Within r2SCAN meta-GGA, tetragonal Ge2 Nb1 W2 in #127 is found to have a density of states within about 0.2 eV of the Fermi level of 0.719 states/eV per atom.
Within SCAN, Ga4AsBi3 in P-43m is found to have a density of states within about 0.2 eV of the Fermi level of 0.081 states/eV per atom.
Within DFT-LDA, tetragonal Al2 Co3 Cu1 in #123 is found to have a density of states within about 0.2 eV of the Fermi level of 0.975 states/eV per atom, a spin polarisation near the Fermi level of -45.75 %, a largest spin moment on one atom of 0.396 μB, a magnetocrystalline anisotropy (positive for an easy axis) of -0.015 meV/atom, a magnetocrystalline anisotropy per volume (positive for an easy axis) of -0.228 MJ/m³ and an orbital moment of the most magnetic element of 0.016 μB.
Within DFT (PBEsol), tetragonal In1 Mg2 Pt2 Zn1 in #115 (at 4 GPa) is found to have a density of states within about 0.2 eV of the Fermi level of 0.407 states/eV per atom.
rhombohedral Nb1 O4 Zr1 in #166 (+1% uniaxial strain along [0001]) was studied in LAK, where its density of states within about 0.2 eV of the Fermi level equals 1.067 states/eV per atom.
TaPt6Ga in P4/mmm was studied in WC, where its density of states within about 0.2 eV of the Fermi level equals 0.207 states/eV per atom.
cubic Ru1 Y1 in #221 (-2.25% uniaxial strain along [111]) was studied in SCAN, where its density of states within about 0.2 eV of the Fermi level equals 0.679 states/eV per atom, its mean Fermi velocity equals 6.798 10⁵ m/s, its energy relative to the unstrained cell equals 3.408 meV/atom and its uniaxial stress, positive in tension equals -2.911 GPa.
Within mTASK, hexagonal Nb2 S6 W1 in #187 is found to have a density of states within about 0.2 eV of the Fermi level of 0.546 states/eV per atom.